Calculated properties

r2SCAN run on GaNaO₂ [Pna2₁], (110) facet finished: surface energy per unit area = 1.13 J/m²
r2SCAN run on PrZnGa [P63/mmc], (10-13) surface finished: surface energy per unit area = 1.13 J/m²